{"compound": "CH₂ClI", "space_group": "Pna2₁", "system": "+1% (001) biaxial strain", "method": "r²SCAN+D3(BJ)", "hole effective mass (harmonic mean over directions) [mₑ]": 2.800}
{"compound": "Pb2ZnS3", "space_group": "Immm", "method": "r2SCAN", "hole effective mass (harmonic mean over directions) [mₑ]": 0.295}